Calculated properties

We ran r2SCAN on Sc4NiIn12 in Im-3m, cubic and found that its average net Bader charge per Sc atom is 1.39 e, its average net Bader charge per Ni atom is -0.55 e and its average net Bader charge per In atom is -0.42 e.
When La3CuIn3Ge2 in P-62m is calculated with r2SCAN, the average net Bader charge per La atom is 1.38 e, the average net Bader charge per Cu atom is -0.61 e, the average net Bader charge per In atom is -0.28 e and the average net Bader charge per Ge atom is -1.34 e.
When LiNiO2 in C2/m, monoclinic is calculated with r2SCAN+U, the average net Bader charge per Li atom is 0.90 e, the average net Bader charge per Ni atom is 1.43 e and the average net Bader charge per O atom is -1.17 e.
When Rb3As2 in C2/c, monoclinic is calculated with r2SCAN+rVV10, the average net Bader charge per Rb atom is 0.72 e and the average net Bader charge per As atom is -1.08 e.